[r2SCAN] Ca2ZnNAs in P21/m, (100) surface, 6.3 Å film: electron affinity χ = 1.73 eV
[r2SCAN] hexagonal Na6AsBi(11-20) surface in P-6m2, hexagonal, 10.5 Å thick film: electron affinity χ = 2.94 eV
[HISS] francium lutetium sulfide FrLuS2, (11-20) thin film, thickness: approx. 8 Å, indexing: ordered cell, substitution: Cs for outermost Fr: electron affinity χ = 1.43 eV
[rVV10] monoclinic B7N4P3 in Cm, monoclinic, two-dimensional crystal, 2 monolayers (remark: doubtful): electron affinity χ = 3.46 eV